| compound | system | theory | remark | result |
|---|---|---|---|---|
| pristine W(110) | surface W atom (bonded to 10 W, and to C and Co of the adsorbate; level with the adsorbate-free surface's top heavy atom) beside the adsorbed product of the step CoCp(CO)2 → Co(C5H5)(CO)* + CO*, adsorbate coverage of 0.88 per nm² | PBEsol ΔSCF on r²SCAN+rVV10 geometries | its lab check passed, but had no case like this; the product may have lower forms | binding energy Eb of the tungsten 4f7/2 level with respect to the Fermi energy after calibration to one experimental line 31.13 eV; ΔEB(W 4f7/2) relative to the substrate line -0.27 eV |
| orthorhombic Hf0.5Zr0.5O2 between W(001) electrodes with 6.0 more O per nm² | W atom (bonded to 2 O at 1.96 to 2.54 Å and 8 W at 2.68 to 3.30 Å; in the electrode's outer plane that the polarization points towards) in a stack | r²SCAN ΔSCF | atoms' shifts narrowly missed their lab check; one small model of the interface; the stack has a lower, rebuilt form | binding energy of the tungsten 4f7/2 core level from the Fermi energy, calibrated using one experimental line 31.27 eV; ΔEB(W 4f) relative to the mean line inside the electrode 0.29 eV |
| monoclinic HfO2(010) between W(110) electrodes | W atom (bonded to 1 O at 2.38 Å, 10 W at 2.67 to 3.18 Å and 1 Hf at 3.23 Å; in the electrode's outer plane) in a stack | r²SCAN ΔSCF | atoms' shifts narrowly missed their lab check; one small model of the interface | binding energy of the tungsten 4f7/2 core level from the Fermi energy, calibrated using one experimental line 30.82 eV; ΔEB(W 4f) relative to the mean line inside the electrode -0.21 eV |